Simulation summary

formula; symmetry; case; functional; remark; surface energy per unit area [J m⁻²]; measured
ReHfSi(10-10) slab; P-62m; slab thickness = 12.0 Å; optB88-vdW; doubtful: it includes the strain energy of another functional's geometry; 2.98; -
NbTaN2(11-20) slab; P-6m2; slab thickness = 4.4 Å; PET-OMAD-S (machine-learned potential); -; 2.95; -
B3 aluminum arsenide(110) slab; -; slab thickness = 4.1 Å; PBE+D4; doubtful: it includes the strain energy of another functional's geometry; 0.80; -
NiCu(110) slab; P4/mmm; slab thickness = 5.3 Å; PBEsol; -; 2.28; -
Cu5Ni2(001) slab; C2/m; slab thickness = 14.9 Å; r2SCAN+rVV10; doubtful: it includes the strain energy of another functional's geometry; 2.39; -
AlSc2Y2PN4(010) slab; Imm2; slab thickness = 9.1 Å; PBE; doubtful: it includes the strain energy of another functional's geometry; 0.83; -
wurtzite InSb; P63mc; (11-20) surface, 4.6 Å film; PBE; -; 0.27; -
TiLaKO4(100) slab; P4/nmm; slab thickness = 3.8 Å; PBEsol; -; 0.73; -
Cr2Ti3N5(100) slab; C2/m; slab thickness = 8.5 Å; PBEsol; -; 2.69; -
SnSiO4(010) slab; Cmmm; slab thickness = 13.0 Å; PBE; -; 1.03; -
nickel monoboride (NiB); Cmcm; (001)-oriented surface, slab thickness = 5.9 Å; PBEsol; -; 2.83; -
NbTiSiGe(010) slab; Cm; slab thickness = 7.2 Å; PBE; -; 1.66; -
rock-salt indium(III) phosphide(110) slab; -; slab thickness = 9.8 Å; PBEsol; doubtful: it includes the strain energy of another functional's geometry; 0.77; InP (F-43m): surface energy 0.86 J/m² (single crystal, (110) face, indentation bend fracture)
AgPb; Pm-3m; (110) surface, 15.5 Å film; LDA; doubtful: it includes the strain energy of another functional's geometry; 0.68; -
anatase-type zirconium oxide(100) slab; -; slab thickness = 4.0 Å; AM05; doubtful: it includes the strain energy of another functional's geometry; 0.78; ZrO2 (monoclinic, P21/c): mean surface energy 2.9 J/m² (surface enthalpy, hydrated surface, averaged over facets, calorimetry on nanoparticles)
Ga2Al3; C2/m; (010) surface, 5.9 Å film; PBE; -; 0.69; -